| compound | space group | system | theory | remark | highest zone-center phonon [cm-1] |
|---|---|---|---|---|---|
| monoclinic C₈H₂₀AsLiO₄ | No. 15 | at p = 6 GPa | rVV10 | without LO-TO splitting | 3097 |
| monoclinic CdAu₂GeSe₃Te | No. 8 | - | MACE-MPA-0 (machine-learned potential) | without LO-TO splitting | 216 |
| monoclinic Pd₂Co₃Si₅ | No. 12 | - | MACE-MPA-0 (machine-learned potential) | without LO-TO splitting | 402 |
| TiNiGe | P-6m2 | - | hybrid DFT (HSE06) | without LO-TO splitting | 298 |